Crystal & Case & Theory & Remark & Quadrupole coupling C_Q of ¹¹⁵In [MHz] & Field-gradient asymmetry η \\
\hline
amorphous InGaZnO4 of low density (5.24 g/cm³) & In atom (bonded to 5 O; to 4 O without the defect; 3.98 Å from the defect) at an O vacancy (charge 0; the missing O was bonded to 1 In and 2 Zn; nearest metals Zn at 1.6 Å, In at 1.8 Å, Zn at 2.1 Å, Zn at 3.8 Å and In at 4.0 Å) & r2SCAN meta-GGA & such values missed their lab check, which had only other elements; a learned potential made the glass & 188 & 0.64 \\